Simulation summary

Mo5Si3 on Ge(111)
functional: r2SCAN with HSE06 band edges
Schottky barrier to the conduction band: 0.661 eV
Schottky barrier to the valence band: -0.00831 eV

P63/mmc PtSb(10-10) on Cmc21 Y3GaO6(110), fit 2
functional: r2SCAN+rVV10 with HSE06 band edges
remark: this method failed a lab check: a barrier's change between two metals on one substrate
Schottky barrier to the conduction band: 2.51 eV
Schottky barrier to the valence band: 2.92 eV

GaN channel with an a-Ta0.8Al0.2O2.3 dielectric
functional: r2SCAN with hybrid band edges
remark: a learned potential made the glass; this method failed a lab check: barrier for electrons
electron tunneling barrier: 1.44 eV

P63/mmc Ti2AlC(0001) on P-3m1 BaMg2P2(10-11)
functional: r2SCAN+rVV10 with HSE06 band edges
remark: this method failed a lab check: a barrier's change between two metals on one substrate
Schottky barrier to the conduction band: -0.0532 eV
Schottky barrier to the valence band: 1.81 eV